First-principles data

Within r²SCAN+rVV10, the band of the bend of NH bonded to Al and Hf (mixed with the symmetric N-C stretch of CH3 bonded to N; the higher in wavenumber of 2 such; one mode per cell) at the reacting site after the step N-H* + Hf(NMe2)4 → N-Hf(NMe2)3* + HNMe2 on AlN(10-10), with one NH2 on each top Al and one H on each top N (0.9 nm² cell) (remark: not checked against measurements; noisy force constants; the product may have lower forms) is found to have an infrared intensity I⊥ (per cell, field perpendicular to the surface plane) of 69 km/mol.